Computed values

Sr2Y2CP2 (P-6m2, no. 187), neutral Y monovacancy (VY) (3-fold site), 28-atom cell by DFT-PBEsol -> mean outward shift of the defect site's first shell of neighbours 0.297 Å, largest shift of a host atom 0.297 Å
ordered Mo0.5W0.5O3 (P4mm, no. 99), neutral Mo monovacancy (VMo), 32-atom cell by DFT-PBE -> mean outward shift of the defect site's first shell of neighbours -0.134 Å, largest shift of a host atom 0.876 Å
Zr3Ge3N8 (R-3m), neutral Zr vacancy (6-fold site), 28-atom cell by DFT-PBEsol -> mean outward shift of the defect site's first shell of neighbours 0.069 Å, largest shift of a host atom 0.082 Å
ordered Si0.5Ge0.5 (Cm, no. 8), neutral Ge monovacancy (VGe) (site 5 of 6), 36-atom cell by DFT-PBEsol -> mean outward shift of the defect site's first shell of neighbours -0.303 Å, largest shift of a host atom 0.440 Å
Ga2AlSb3 (P3m1), neutral Al vacancy (site 1 of 2), 36-atom cell by DFT-PBEsol -> mean outward shift of the defect site's first shell of neighbours -0.367 Å, largest shift of a host atom 0.370 Å
ordered Hf0.75Zr0.25O2 (P-42m, no. 111), neutral antisite Zr on the Hf sublattice (ZrHf) (site 2 of 2), 24-atom cell by DFT-PBEsol -> mean outward shift of the defect site's first shell of neighbours 0.008 Å, largest shift of a host atom 0.008 Å
CaH12O6Br2 (P321, no. 150), neutral Br monovacancy (VBr), 42-atom cell by DFT-PBEsol -> mean outward shift of the defect site's first shell of neighbours 0.061 Å, largest shift of a host atom 0.368 Å
ordered Mg0.5Zn0.5O (P3m1, no. 156), neutral O monovacancy (VO) (site 6 of 6), 36-atom cell by DFT-PBEsol -> mean outward shift of the defect site's first shell of neighbours -0.225 Å, largest shift of a host atom 0.313 Å
TaRhCo2 (P4/mmm, no. 123), neutral Co monovacancy (VCo), 32-atom cell by DFT-PBEsol -> mean outward shift of the defect site's first shell of neighbours -0.007 Å, largest shift of a host atom 0.059 Å
cubic SrTiO3, neutral Sr monovacancy (VSr), 40-atom cell by DFT-PBE -> mean outward shift of the defect site's first shell of neighbours 0.076 Å, largest shift of a host atom 0.076 Å
Rb3TaO8 (I-42m, no. 121), neutral O monovacancy (VO) (site 1 of 2), 24-atom cell by DFT-r2SCAN -> mean outward shift of the defect site's first shell of neighbours -0.803 Å, largest shift of a host atom 0.803 Å
SnGe3O8 (Immm), neutral Ge vacancy (site 2 of 2), 36-atom cell by DFT-PBEsol -> mean outward shift of the defect site's first shell of neighbours 0.098 Å, largest shift of a host atom 0.208 Å
alpha-cristobalite GeO2 (P41212), neutral Ge vacancy, 24-atom cell by DFT-PBEsol -> mean outward shift of the defect site's first shell of neighbours -0.394 Å, largest shift of a host atom 0.727 Å
InAlAsSb (P3m1), neutral Sb vacancy, 36-atom cell by DFT-PBEsol -> mean outward shift of the defect site's first shell of neighbours -0.265 Å, largest shift of a host atom 0.932 Å
RhIr3O8 (Cmmm, no. 65), neutral antisite Rh on the Ir sublattice (RhIr) (site 1 of 2), 24-atom cell by DFT (LDA) -> mean outward shift of the defect site's first shell of neighbours 0.007 Å, largest shift of a host atom 0.012 Å
In3P2As (Cm, no. 8), neutral antisite As on the P sublattice (AsP), 30-atom cell by DFT-PBE -> mean outward shift of the defect site's first shell of neighbours 0.066 Å, largest shift of a host atom 0.069 Å
HfTi4N5 (R-3m), neutral Ti vacancy (site 1 of 2), 40-atom cell by DFT-r2SCAN -> mean outward shift of the defect site's first shell of neighbours 0.083 Å, largest shift of a host atom 0.093 Å
CuPt-ordered In0.5Ga0.5Sb, neutral Ga monovacancy (VGa), 28-atom cell by DFT-PBEsol -> mean outward shift of the defect site's first shell of neighbours -0.346 Å, largest shift of a host atom 0.643 Å
Be2YNbSi2 (P-3m1, no. 164), neutral Be monovacancy (VBe), 24-atom cell by DFT-PBE -> mean outward shift of the defect site's first shell of neighbours -0.132 Å, largest shift of a host atom 0.141 Å
ordered Hf0.25Zr0.75N (Pm-3m, no. 221), neutral antisite Hf on the Zr sublattice (HfZr), 32-atom cell by DFT-PBEsol -> mean outward shift of the defect site's first shell of neighbours -0.037 Å, largest shift of a host atom 0.038 Å
TiMo3S8 (P-6m2, no. 187), neutral Mo monovacancy (VMo) (site 1 of 2), 36-atom cell by PBE+D3(BJ) -> mean outward shift of the defect site's first shell of neighbours 0.053 Å, largest shift of a host atom 0.102 Å
BiSb3Se2Te4 (P1, no. 1), neutral antisite Bi on the Sb sublattice (BiSb) (site 2 of 3), 30-atom cell by PBE+D3(BJ) -> mean outward shift of the defect site's first shell of neighbours 0.052 Å, largest shift of a host atom 0.081 Å
CuInSnO4 (Imma, no. 74), neutral In monovacancy (VIn), 28-atom cell by DFT-PBEsol -> mean outward shift of the defect site's first shell of neighbours 0.125 Å, largest shift of a host atom 0.252 Å
Li3CrO4 (Pmn21, no. 31), neutral antisite Li on the Cr sublattice (LiCr), 32-atom cell by DFT-PBEsol -> mean outward shift of the defect site's first shell of neighbours 0.201 Å, largest shift of a host atom 0.823 Å
Li2Be2GeS (P4mm, no. 99), neutral S monovacancy (VS), 24-atom cell by DFT-PBE -> mean outward shift of the defect site's first shell of neighbours -0.011 Å, largest shift of a host atom 0.093 Å
Rh3Pb2Se2 (R-3m, no. 166), neutral Se monovacancy (VSe), 28-atom cell by DFT-PBEsol -> mean outward shift of the defect site's first shell of neighbours -0.060 Å, largest shift of a host atom 0.162 Å
Ba2ZrSnO6 (P4/mmm), neutral O vacancy (next to 2 Sn), 30-atom cell by DFT-PBEsol -> mean outward shift of the defect site's first shell of neighbours -0.090 Å, largest shift of a host atom 0.209 Å
Ti3HfCN3 (R3m, no. 160), neutral N monovacancy (VN) (site 3 of 3), 32-atom cell by DFT-PBE -> mean outward shift of the defect site's first shell of neighbours 0.086 Å, largest shift of a host atom 0.088 Å
sellaite (MgF2), neutral F monovacancy (VF), 24-atom cell by DFT-PBE -> mean outward shift of the defect site's first shell of neighbours 0.008 Å, largest shift of a host atom 0.022 Å
ScInN2 (P2/m), neutral Sc-on-In antisite (site 1 of 2), 24-atom cell by DFT-r2SCAN -> mean outward shift of the defect site's first shell of neighbours -0.041 Å, largest shift of a host atom 0.077 Å
Sr2TiRuO6 (I4/m, no. 87), neutral O monovacancy (VO) (site 2 of 2), 30-atom cell by DFT-PBE -> mean outward shift of the defect site's first shell of neighbours 0.087 Å, largest shift of a host atom 0.160 Å
Sn2GeSiO8 (Cmmm), neutral O vacancy (next to 1 Ge, 1 Si and 1 Sn), 24-atom cell by DFT-PBEsol -> mean outward shift of the defect site's first shell of neighbours -0.171 Å, largest shift of a host atom 0.786 Å